Simulation summary

LaScGeO5 (No. 15); DFT (PBEsol); me* 0.49 m₀
LaPd2Au (P4/mmm); DFT (PBEsol); bulk modulus B 126 GPa
MgHgZn2S4 (No. 156); DFT (PBEsol); me* 0.15 m₀
MgBeZn4S6 (No. 156); DFT (PBEsol); me* 0.20 m₀
Hf4CN3 (No. 38); SevenNet-l3i5 (machine-learned potential) (remark: without LO-TO splitting); highest phonon wavenumber at q = 0 (without LO–TO splitting) 674 1/cm
AuNCO (No. 11); mBJ; calculated lowest direct bandgap 3.366 eV
BaZnIn3 (No. 107); HISS; volume per atom 27.3 Å³/atom
TaWV2S8 (P3m1); HSE06+D3(BJ); electronic density of states near the Fermi level (within about 0.4 eV) 0.110 states/eV per atom; spin polarization around the Fermi energy -22.70 %; highest spin moment of any atom 1.048 μB